Calculated properties

r2SCAN run on GaCu3 (space group #194) finished: bulk modulus B_0 = 150 GPa
r2SCAN run on V4Al2CN (space group P-3m1) finished: bulk modulus B_0 = 190 GPa